Simulation summary

CdO (Fm-3m) was studied in rVV10 (remark: doubtful), where its longitudinal wave speed c_L in a polycrystal equals 4.945 km s⁻¹, its polycrystalline shear wave velocity equals 2.407 km s⁻¹ and its Debye temperature (elastic) equals 336.2 K. As measured, it has a Debye temperature of 255 K (NaCl type, 298 K, diffraction, X-ray Debye-Waller factors).